Simulation summary

Cs2PbZnBr6 (Pmm2), at 1 GPa | PET-OMat-S (machine-learned potential) | volume 36.7 Å³ per atom
2H-metallic silver, (0001) biaxial strain, ε = +1.5% | SCC-DFTB (tight binding) (remark: without LO-TO splitting) | highest zone-center phonon 103 cm⁻¹
monoclinic Ga$_2$Al$_5$ (#12) | PET-OMAD-S (machine-learned potential) (remark: without LO-TO splitting) | highest zone-center phonon 301 cm⁻¹
monoclinic GeSiN$_2$O (#8), (100) biaxial strain, ε = -2.4% | PBE | lattice constant a 5.753 Å | lattice constant b 8.979 Å | lattice constant c 4.929 Å | density 3.776 g/cm³ | mean distance to the nearest neighbour 1.720 Å | longest distance from Ge to its first shell of neighbours 1.845 Å
orthorhombic TaOS (#31) | LDA | density of states within about 0.2 eV of the Fermi level 0.534 states/eV per atom
trigonal Fe$_2$Ni$_3$ (#164) | PET-OMat-S (machine-learned potential) | formation energy 0.02 eV per atom
trigonal HfZrVN$_3$ (#156), sheared by +6.75% between the [11-20] and [0001] axes | r2SCAN (remark: doubtful) | mean distance to the nearest neighbour 2.121 Å | shortest distance from Zr to its first shell of neighbours 2.178 Å | longest distance from Zr to its first shell of neighbours 2.372 Å
orthorhombic HgS (mercury(II) sulfide) (#63), lattice fixed to that of PbS | vdW-DF2 | mean Fermi velocity 2.666 10⁵ m/s
trigonal MgZn$_5$O$_6$ (#156) | vdW-DF-C09 | formation energy -1.85 eV per atom
cubic Ca$_2$OsH$_6$ (#225), (110) biaxial strain, ε = -1% | MACE-MPA-0 (machine-learned potential) | energy relative to the unstrained cell 0.849 meV/atom | mean in-plane stress, positive in tension -1.287 GPa
monoclinic HgZn$_7$Te$_8$ (#6), (010) biaxial strain, ε = +3% | Stillinger-Weber (force field) | volume 29.8 Å³ per atom
tetragonal PbZnSnSe$_4$ (#82), uniaxially strained by -2% along [001] | r2SCAN | volume 31.2 Å³ per atom
cubic tripotassium bismuthide (#225), uniaxially strained by +1% along [110] | PBEsol | calculated smallest direct gap 0.231 eV
trigonal PbHgSe$_2$ (#156) | RPBE | volume 37.5 Å³ per atom
orthorhombic GaAlPSb (#25) | SevenNet-0 (machine-learned potential) | shear modulus (Hill average) 21.64 GPa | Young's modulus (Hill average) 57.89 GPa | Poisson's ratio (Hill average) 0.338 | Vickers hardness (empirical estimate) 3.267 GPa | longitudinal speed of sound in a polycrystal 4.605 km/s | transverse speed of sound in a polycrystal 2.279 km/s
MoFe (P4/mmm) | LDA (remark: doubtful: it includes the strain energy of another functional's geometry) | formation energy 0.17 eV per atom
zinc-blende SnC (F-43m) | PBEsol | bulk modulus 136 GPa
monoclinic CuAlI$_4$ (#10), pressure: 1.5 GPa | r²SCAN+rVV10 | calculated band gap 0.65 eV
GaAl2N2As (I-4m2) | rev-vdW-DF2 | density of states within about 0.2 eV of the Fermi level 0.141 states/eV per atom
trigonal CaCd$_2$As$_2$ (#164), (0001) biaxial strain, ε = -1.5% | PBEsol+D3(BJ) (remark: without LO-TO splitting) | highest zone-center phonon 204 cm⁻¹
orthorhombic ZrTaSi$_4$ (#22) | PBE | volume 15.6 Å³ per atom
hexagonal Ba$_2$CuS$_3$ (#174) | SevenNet-0 (machine-learned potential) (remark: without LO-TO splitting) | highest zone-center phonon 327 cm⁻¹
NiAgCu2 (R3m) | MACE-MPA-0 (machine-learned potential) | bulk modulus 125 GPa
orthorhombic In$_4$Al$_2$P$_5$As (#25) | PBEsol | longitudinal speed of sound in a polycrystal 5.241 km/s | transverse speed of sound in a polycrystal 2.857 km/s | elastic Debye temperature 328.8 K
SnZrTiS6, sheet | r2SCAN (remark: doubtful: it includes the strain energy of another functional's geometry) | formation energy -1.19 eV per atom
MgSnO3 (R3c), -3% uniaxial strain along [0001] | rigid-ion Morse (force field) (remark: without LO-TO splitting) | highest zone-center phonon 814 cm⁻¹
tetragonal SrPbZr$_2$O$_6$ (#123) | PBE | calculated smallest direct gap 3.075 eV
monoclinic Na$_3$Bi$_2$ (#15) | vdW-DF-cx (remark: doubtful) | density of states within about 0.2 eV of the Fermi level 0.299 states/eV per atom
cubic MgZnAl$_4$O$_8$ (#216) | PBEsol | calculated smallest direct gap 4.421 eV
sperrylite (platinum diarsenide) | PBE (remark: without LO-TO splitting) | highest zone-center phonon 271 cm⁻¹
cubic Ca$_2$SbPO$_6$ (#225) | PBE | volume 12.2 Å³ per atom
HfPtSi (F-43m), +1% uniaxial strain along [001] | PET-OMAD-S+D3(BJ) (machine-learned potential) | energy relative to the unstrained cell 0.820 meV/atom | uniaxial stress, positive in tension 1.448 GPa